{"formula": "rutile GeO2", "sg": "P42/mnm", "case": "Hg on Ge's site, charge +1, spin 1/2, about D2h symmetry", "xc": "DD-PBE0 on HSE06 geometries", "sum of Ge atomic spin populations [electrons]": 0.00, "sum of Hg atomic spin populations [electrons]": 0.23, "sum of O atomic spin populations [electrons]": 0.76}
{"formula": "cadmium telluride", "case": "Cl_{Te} center", "xc": "DD-RSH-CAM", "nearest-neighbour Cl–Cd distance, charge state +1 [Å]": 2.72, "displacement of Cl from the lattice site in charge state +1 [Å]": 0.26, "nearest-neighbour Cl–Cd distance, charge state -1 [Å]": 2.58, "displacement of Cl from the lattice site in charge state -1 [Å]": 1.21}
{"formula": "an extra Pd atom in amorphous W2C", "case": "relaxed from the largest voids, mean over sites", "xc": "RPBE on r2SCAN geometries", "remark": "the same calculation in r2SCAN missed its lab check; a learned potential made the glass; the glass settled further at some sites; an estimate, as the glass settled further at some sites; single hops understate the barrier to diffusion", "solution energy at the easiest hop's saddle against bulk Pd [eV]": 2.77}
{"formula": "surface reaction Ir(CH2CHCH2)3* + H* ⟶ Ir(CH2CHCH2)2* + CH3CHCH2* on the Ir(100) slab", "xc": "RPBE//rev-vdW-DF2", "remark": "this method puts whole depositions too far uphill", "reaction energy for separately adsorbed reactants and products [eV]": -2.82}
{"formula": "aqueous cleavage of the Si-O bond of Si(OH)3-OSO2OH (a cluster model of SiO2 in sulfuric acid) by H3PO4 with H3O⁺", "case": "3 further explicit waters, etchant at 1 mol/L, its parts already together, an alternative to the lowest path found, associative path", "xc": "PBE0-D3(BJ)/SMD//B3LYP-D4", "remark": "this method missed its lab check", "Gibbs free energy barrier at 25 °C (largest rise from the reactants or any preceding minimum) [kJ/mol]": 48.4}
{"formula": "C", "sg": "Fd-3m", "case": "Mn on C's site, charge +1, spin 1, about C3v symmetry, nucleus: C with 3 C at 1.51 Å and 1 Mn at 1.77 Å, 1.77 Å from the atom with the most spin, mean of 4 alike", "xc": "HSE06", "¹³C Fermi contact term a [MHz]": -23.0, "dipolar ¹³C hyperfine coupling constant T (A∥ = a_iso + 2T) [MHz]": -2.78, "net unpaired spin inside the atomic Voronoi polyhedron [electrons]": -0.080, "N_s↑ − N_s↓ in the atom's PAW sphere [electrons]": -0.009, "N_p↑ − N_p↓ in the atom's PAW sphere [electrons]": -0.075}
{"formula": "zinc-blende boron arsenide", "case": "gold diffusing interstitially, path: the lowest for long-range travel, charge +1", "xc": "HSE06", "remark": "not checked against measurements", "lowest principal value of the migration dipole tensor, P_saddle − ⟨P_ground⟩ with the ground state averaged over its orientations (positive when it dilates the lattice) [eV]": -9.2, "intermediate principal component of the activation elastic dipole, saddle point minus orientation-averaged ground state (positive if it expands the crystal) [eV]": 8.8, "max. principal value of the migration dipole tensor, transition state minus orientational average of the ground state (> 0 for expansion) [eV]": 13.4}
{"formula": "Si–Si bond cleavage in the SiGe cluster model SiF3-Si(GeH3)3 by OH⁻ in aqueous solution", "case": "3 further explicit waters, etchant at 1 mol/L, an alternative to the lowest path found, associative path", "xc": "r2SCAN-D4/SMD//B3LYP-D4", "remark": "this method missed its lab check", "Gibbs free energy barrier at 25 °C (largest rise from the reactants or any preceding minimum) [kJ/mol]": 43.8}
{"formula": "In-Ga-Zn oxide (amorphous, 5:1:6 metal atomic ratio)", "case": "O atom (bonded to 1 In, 1 Ga and 1 Zn; 2.93 Å from the defect) at an O vacancy holding one H (charge +1; as H on metal; the missing O was bonded to 3 In; nearest metals In at 2.1 Å, In at 2.3 Å, In at 2.5 Å, Zn at 3.4 Å and In at 3.5 Å)", "xc": "r²SCAN", "remark": "such values missed their lab check; a learned potential made the glass", "¹⁷O QCC (C_Q) [MHz]": 3.95, "quadrupole asymmetry parameter η": 0.26}
{"formula": "hydroxylated α-cristobalite SiO2(101) (single silanols, 4.9 OH/nm²)", "case": "band of the O-H stretch of weakly hydrogen-bonded OH bonded to Si (the lower in wavenumber of 2 such; one mode per cell) at the reacting site before the step In-O-H* + HfCl4 → In-O-HfCl3* + HCl (earlier: InMe3 binds at O-H and loses Me as CH4, then H2O replaces the grafted group's Me with OH, releasing CH4 (twice)), 1.6 nm² cell", "xc": "r2SCAN+rVV10", "mean bond distance of the stretching bonds [Å]": 0.967, "axial component of the bond's Cartesian interatomic force constant [eV/Å²]": 47.5, "H···O H-bond distance [Å]": 2.38}
{"formula": "amorphous Si2N2O surface bearing 1.7 NH2 groups, 3.4 OH groups and 3.4 NH groups per square nanometer", "case": "etch step (*O)SiF3 + HCl(g) → *OH + SiClF3(g) (HCl breaking the last Si-O back bond; once the site has reacted with 2 HF; the site also has a dative bond to *NH2), at the Si that starts bonded to F at 1.64, F at 1.64, F at 1.67, N at 1.75 and O at 1.77 Å, whose 1.77 Å bond breaks, 1.18 nm² cell", "xc": "rev-vdW-DF2//r2SCAN+rVV10", "remark": "r2SCAN+rVV10 missed its lab check on barriers; a higher saddle may lie on the way; a proton is already shared or passed in the adsorbed state; includes a rearrangement after desorption; its edge-sharing tetrahedra may be unusually reactive; one patch of a glass that a learned potential made; one site of one small amorphous model; other bonds change too; the reference surface relaxed to a lower form; the surface is metastable, as it has a lower form", "largest forward energy span between any two states of the reaction profile, including desorption [eV]": 2.75}
{"formula": "aluminum nitride", "sg": "P6_3mc", "case": "carbon on the aluminum sublattice at a threading edge dislocation with b = 1/3⟨11-20⟩, Burgers vector 1/3⟨11-20⟩, line along [0001], glide plane (1-100), core structure: 4 ring, one defect per 10.0 Å of line", "xc": "HSE06 on r2SCAN geometries", "remark": "the same calculation in r2SCAN missed its lab check in Si; the clean core has a lower form, which was corrected for; the core shifts or is rebuilt, so it depends on the defects' spacing", "defect–dislocation interaction energy at defect charge q = +1, with attraction counted as positive [eV]": 5.22, "defect–dislocation interaction energy at defect charge q = 0, with attraction counted as positive [eV]": 5.63}
{"formula": "amorphous In-Ga-Zn oxide (In:Ga:Zn = 2:1:1)", "case": "11 O atoms (those within 4 Å of the defect) at an O vacancy (charge 0; the missing O was bonded to 1 In and 2 Ga; nearest metals Ga at 1.1 Å, Ga at 1.7 Å, In at 2.6 Å, In at 3.0 Å and Zn at 3.3 Å)", "xc": "r²SCAN", "remark": "not checked against measurements; a learned potential made the glass", "mean O 1s binding energy shift in the initial-state approximation, relative to the same atoms without the defect [eV]": 0.01}
{"formula": "Nb", "sg": "Im-3m", "case": "Cl migration by the interstitial mechanism, under 1 bar each of HCl and H2, as if the solution stayed dilute and no compound formed", "xc": "r2SCAN + harmonic transition-state theory", "remark": "not checked against measurements", "log10 permeability in atoms/(m·s) at 100 °C": -19.3, "log10 permeability in atoms/(m·s) at 400 °C": -3.1, "log10 permeability in atoms/(m·s) at 800 °C": 4.5}
{"formula": "monoclinic zirconium dioxide", "case": "Li_{Zr} center, charge -2, spin 1/2, about C1 symmetry, nucleus: O with 3 Zr at 2.05 to 2.20 Å, 2.72 Å from the atom with the most spin", "xc": "HSE06", "remark": "this charge is never the stable one; the sign means little, as η is near 1", "¹⁷O NQCC [MHz]": -1.12, "η": 0.96}
{"formula": "pentatitanium trisilicide", "sg": "P6_3/mcm", "case": "nitrogen diffusing interstitially", "xc": "r2SCAN+rVV10 on rescaled r2SCAN geometries", "remark": "not checked against measurements", "diffusion barrier along [001] without ZPE correction [eV]": 3.23, "E_m along [001] (incl. r2SCAN ZPE) [eV]": 3.22}
{"formula": "Cu_6 cluster on Si(100)-(2×1) with Cl on both dimer atoms, one apiece", "case": "lowest form found, unreacted with the surface", "xc": "HSE06+D3(BJ)//r2SCAN+rVV10", "remark": "the same calculation in r2SCAN+rVV10 missed its lab check; an atom lies within the surface; a larger cell may hold a lower, longer shape; rests on an intact structure that is metastable against reacting with the surface", "fragmentation energy, N → 4 + 2 atoms, both fragments adsorbed [eV]": 0.85}
{"formula": "the first intermediate in the aqueous cleavage of the Si-Si bond of SiH3-SiH3 (a cluster model of silicon) by F⁻", "case": "1 further explicit water, etchant at 1 mol/L, associative path; at this point: adduct", "xc": "ωB97M-V/SMD//B3LYP-D4", "Si-Si Wiberg bond order (bond to the leaving group)": 0.98, "IAO charge on the central Si atom [e]": 0.52, "IAO partial charge of the leaving silicon atom [e]": 0.35, "Wiberg bond index of the newly formed Si–F bond": 0.21}
{"formula": "α-aluminium fluoride", "case": "Ca_{Al} center", "xc": "DD-RSH-CAM", "remark": "the carriers may be the host's own; a charge may not be stable; a further charge may be stable; this method missed its lab check", "most positive thermodynamically stable charge state [e]": 1}
{"formula": "clean Cu(100)", "case": "C atom (in C6H5CoO; bonded to O and Co, and to 2 Cu of the surface) of the adsorbed product of the step CoCp(CO)2 → Co(C5H5)(CO)* + CO*, coverage 0.99 per nm²", "xc": "r2SCAN ΔSCF on r2SCAN+rVV10 geometries", "remark": "not checked against measurements; the product may have lower forms", "C 1s CLS (ref. C bonded to O and Co in gaseous Co(C5H5)(CO)2, work function of the adsorbate-free surface added) [eV]": -2.65, "initial-state part of the C 1s shift (relative to C bonded to O and Co in gaseous CoCp(CO)2, after adding the adsorbate-free surface's work function) [eV]": 0.48, "final-state (screening) part of the C 1s shift (relative to C bonded to O and Co in gaseous CoCp(CO)2, after adding the adsorbate-free surface's work function) [eV]": -3.13}
{"formula": "Zn on Si's site near the interface of amorphous SiO2 on amorphous InGaZnO4", "case": "2.1 Å into the amorphous SiO2 from interface 2, at a site bonded to 4 O", "xc": "TASK", "remark": "one site in one model; one charge is only metastable; includes a wider rearrangement of the stack; involves a charge at which the stack's own anions bond to each other; not converged with the cell's size; the same calculation in HSE06 missed its lab check", "thermodynamic charge-state transition energy (+1/0) measured from the valence band top of amorphous InGaZnO4 [eV]": -1.34}
{"formula": "16-formula-unit rock-salt MgO supercell with 2 Zr_Mg and 2 V_Mg", "case": "lowest arrangement found, stress-free, space group C2/m, pseudocubic axes a ≤ b ≤ c, single domain at 0 K and fixed strain", "xc": "PBEsol", "remark": "the same calculation in r2SCAN+rVV10 missed its lab check; r2SCAN+rVV10 misses the rise in permittivity seen in real (Be,Mg)O films", "directionally averaged static relative permittivity ε_r": 13.6, "ε_a(0)": 11.3, "b-axis static dielectric constant": 14.7, "static dielectric tensor component ε_cc": 14.7}
{"formula": "hydrogen-covered germanium (001) 2×1 surface", "case": "reaction GaCH3(g) + H* → GaH(CH3)* (insertion in a surface bond) at a surface Sn atom next to Ge, 2.56 nm² cell", "xc": "transition-state theory on HSE06-D3(BJ)//r2SCAN+rVV10", "remark": "not checked against measurements", "log10(rate/s⁻¹) per free site from the gas at 1 Torr, 300 °C": 2.7, "log10(rate/s⁻¹) per free site from the gas at 1 Torr, 400 °C": 2.6, "log10(rate/s⁻¹) per free site from the gas at 1 Torr, 500 °C": 2.6, "log₁₀ of the first-order rate constant for reaction from the adsorbed state, in s⁻¹, at 300 °C": 8.4, "log₁₀ of the first-order rate constant for reaction from the adsorbed state, in s⁻¹, at 400 °C": 8.9, "log₁₀ of the first-order rate constant for reaction from the adsorbed state, in s⁻¹, at 500 °C": 9.3}
{"formula": "the reaction AlH(CH3)2* → Al(CH3)2* + H* on Al/Ni-terminated NiAl(110) precovered with 1.2 iPr-dad per nm²", "case": "1.64 nm² cell, iPr-dad: 1,4-diisopropyl-1,4-diazabutadiene", "xc": "harmonic transition-state theory on optB88-vdW//rev-vdW-DF2", "remark": "the same calculation in rev-vdW-DF2 missed its lab check on clean surfaces' barriers", "log₁₀ of the forward rate constant k_f (s⁻¹) at 200 °C": 12.1, "log₁₀ of the forward rate constant k_f (s⁻¹) at 300 °C": 12.3, "log₁₀ of the forward rate constant k_f (s⁻¹) at 400 °C": 12.4, "common logarithm of the rate constant of the back reaction in s⁻¹ per site, at 300 °C and unit coverages": 11.4, "log10 of the reactive sticking coefficient at 300 °C, neglecting site blocking by the layer": 0.0}
{"formula": "gaseous IrO2H2", "case": "name: dihydridodioxoiridium", "xc": "G0W0@ωB97X-D3(BJ)//ωB97X-D3(BJ)", "remark": "not checked against measurements", "ionization energy of occupied level 1, counted from the highest, degenerate levels grouped [eV]": 9.4, "ionization energy of occupied level 2, counted from the highest, degenerate levels grouped [eV]": 11.1, "ionization energy of occupied level 3, counted from the highest, degenerate levels grouped [eV]": 11.3, "ionization energy of occupied level 4, counted from the highest, degenerate levels grouped [eV]": 11.7, "ionization energy of occupied level 5, counted from the highest, degenerate levels grouped [eV]": 12.2, "ionization energy of occupied level 6, counted from the highest, degenerate levels grouped [eV]": 12.5}
{"formula": "a shorted capacitor of tetragonal (P4mm) BaTiO3 (001) on SrO-ended SrRuO3(001) and under Au(001)", "case": "17 cation planes thick, ending in TiO2, cubic perovskite SrRuO3 and fcc Au strained to fit the film, abrupt single-domain model, polarized away from the top interface, reached by spontaneous reversal from the opposite polarity", "xc": "PBEsol with a finer k-mesh on r2SCAN+rVV10 geometries", "remark": "the same calculation in HSE06 missed its lab check; sensitive to the k-mesh; a band edge is near the Fermi level in r2SCAN+rVV10, so carriers may spill into the film", "n-type Schottky barrier with polarisation pointing away from the interface [eV]": 0.19, "n-type SBH (polarization into the interface) [eV]": 0.03, "Φ_p (P pointing away from the interface) [eV]": 1.64, "p-type SBH (polarization into the interface) [eV]": 1.79}
{"formula": "In-site-doped InSb (F-43m) with 9.0×10²⁰ Cd atoms per cm³ (6.25% of that sublattice)", "case": "periodic array of neutral dopants, at the undoped r2SCAN+rVV10 lattice, no spin-orbit coupling", "xc": "LAK on r2SCAN geometries", "remark": "not checked against measurements", "scattering potential of the dopant for valence band holes (product of cell volume and r.m.s. matrix element, wave vector change 0.68 Å⁻¹, 0.27 eV from the band edge) [eV Å³]": 77}
{"formula": "beta-silicon nitride", "sg": "P6_3/m", "case": "Re_{Si} center, charge +1, spin 1, about Cs symmetry, nucleus: N with 2 Si at 1.73 to 1.74 Å and 1 Re at 1.90 Å, 1.9 Å from the atom with the most spin, mean of 2 alike", "xc": "r2SCAN on HSE06 geometries", "¹⁴N NQCC [MHz]": -1.68, "net unpaired spin inside the atomic Voronoi polyhedron [electrons]": 0.149}
{"formula": "IGZO", "sg": "P2/m", "case": "W_{In}–v_{Ga}, Ga and Zn ordered in rows, charge -1, spin 1/2, on the In site with 6 O at a mean 2.19 Å, about C1 symmetry, nucleus: In with 6 O at 2.12 to 2.26 Å, 3.34 Å from the atom with the most spin", "xc": "PBEsol on HSE06 geometries", "remark": "sensitive to the k-mesh", "indium-115 quadrupole coupling constant eQV_zz/h [MHz]": 207, "net unpaired spin inside the atomic Voronoi polyhedron [electrons]": 0.023}
{"formula": "transition state for H penetration into the Ru(10-10) surface", "case": "the most weakly bound atom of an adsorbed layer of 14.4 H atoms/nm² (10 per cell), with the others left on the surface, between its most stable site on the surface and that up to 2.15 Å deep", "xc": "rev-vdW-DF2", "remark": "the saddle leads to a state with another adatom moved", "lower frequency of the two H modes orthogonal to the reaction coordinate in a rigid host [cm-1]": 1726, "vibrational wavenumber of H in the frozen host (upper of two modes normal to the path) [cm-1]": 1788}
{"formula": "the aqueous reaction H2O + Si(OH)3(SiF3) → SiHF3 + Si(OH)4", "case": "undissociated molecules at 1 mol/L in pure water, no explicit solvent", "xc": "LC-ωPBE-D3(BJ)/SMD//B3LYP-D4", "remark": "checked against only a few measurements", "Gibbs free energy of reaction at 25 °C [kJ/mol]": -125.0}
{"formula": "hydroxyl-covered wurtzite-type ZnO(0001) bearing 5.6 bridge-bonded OH groups per square nanometer", "case": "Cl atom (bonded to Zn of the surface; accepting an H bond from O) of reacted SiHCl3 (split into Cl2HSi (on O) and Cl (on Zn)), coverage 0.92 per nm²", "xc": "r2SCAN+rVV10", "remark": "the slab has an unscreened polarization field; other products may be lower", "chlorine–zinc bond distance to the surface [Å]": 2.27, "H-to-acceptor distance in the hydrogen bond received from oxygen [Å]": 2.32, "vertical offset Δz from the highest non-H atom of the pre-adsorption surface [Å]": 0.9}